First-principles data

At the DFT-HSE06 level, Ba2PdGa [R3m] shows a density of states within about 0.2 eV of the Fermi level of 0.931 states/eV per atom and a mean Fermi velocity of 3.344 10⁵ m/s.

At the r²SCAN+D3(BJ) level, rhombohedral ZrS₂ (zirconium disulphide) [R3̄m, No. 166] (+2% biaxial strain in the (0001) plane) shows an energy relative to the unstrained cell of 8.931 meV/atom and a mean in-plane stress, positive in tension of 3.088 GPa.

According to PET-MAD-S 1.6 (machine-learned potential), trigonal As1 In3 P1 Sb1 [P3m1, No. 156] (remark: without LO-TO splitting) has a top optical phonon of 301 cm-1.

According to DFT (LDA), Ba2SrAs2 [P-3m1] (remark: doubtful: the gap is so narrow that the bands may be inverted) has a hole mass (harmonic mean over directions) of 0.260 m_e.

At the DD-r²SCANH level, Ba2SrCaO4 [P2/m] shows a calculated smallest direct gap of 4.856 eV.

According to PET-MAD-S 1.6 (machine-learned potential), LiRhF4 [Cmmm] (-1.2% uniaxial strain along [010]) (remark: without LO-TO splitting) has a top optical phonon of 560 cm-1.

According to DFT-r2SCAN, monoclinic As1 Cd2 Ge2 P3 [C2, No. 5] (-2% uniaxial strain along [100]) (remark: without LO-TO splitting) has a top optical phonon of 383 cm-1.

According to evGW@r²SCAN, monoclinic Ge1 H6 Rb2 Si1 [Pm, No. 6] has a calculated band gap of 4.89 eV.

At the DFT-r2SCAN level, NaCu2PSe4 [I-42m] shows a calculated band gap of 1.14 eV.

According to OFR2, cubic Nb6 Pt1 Sn1 [Pm3̄, No. 200] has an energy of formation of -0.28 eV/atom.

According to DFT-r2SCAN, rhombohedral Ca1 Ir1 Rh3 Y1 [R3m, No. 160] has a lowest optical phonon at the zone centre (negative if imaginary) of 85.46 cm⁻¹.

At the PET-OMat-S (machine-learned potential) level, Ca5NbO6 [C2/m] (+2.4% uniaxial strain along [100]) (remark: without LO-TO splitting) shows a top optical phonon of 425 cm-1.

According to DFT-r2SCAN, BaEu4Na [P4/mmm] has a density of states within about 0.2 eV of the Fermi level of 1.289 states/eV per atom, a spin polarisation near the Fermi level of 49.55 %, a shear modulus (Hill average) of 7.02 GPa, a Young's modulus (Hill average) of 17.49 GPa, an elastic constant C11 of 26.47 GPa and an elastic constant C12 of -1.35 GPa.

According to PBE0-1/3, cubic Ba2 Nb1 O6 Rh1 [Fm3̄m, No. 225] has a volume of 13.0 Å³/atom.

According to HISS+SOC, orthorhombic C1 Hf3 N3 Nb1 [Amm2, No. 38] has a density of states within about 0.2 eV of the Fermi level of 0.221 states/eV per atom.

At the DFT-PBEsol level, MgCdO2 [R-3m] shows an elastic constant C33 of 272.4 GPa, an elastic constant C44 of 59.97 GPa, a Poisson's ratio (Hill average) of 0.297, a longitudinal speed of sound in a polycrystal of 6.218 km/s, a transverse speed of sound in a polycrystal of 3.342 km/s and an elastic Debye temperature of 496.6 K.